Simulation summary

zinc blende GaAs, gallium–boron complex (Ga_As–B_Ga)
functional: HSE06 hybrid DFT
remark: B_Ga–Ga_As(-2) can rearrange into a lower defect; B_Ga–Ga_As can rearrange into a lower defect; shallow levels aren't counted
lowest stable charge: -2 e